compound  space group  theory  permittivity at 633 nm (ε1)  permittivity at 633 nm (ε2)
Ir4Mg3Si  I4/mmm  DFT (r2SCAN)  2.7  13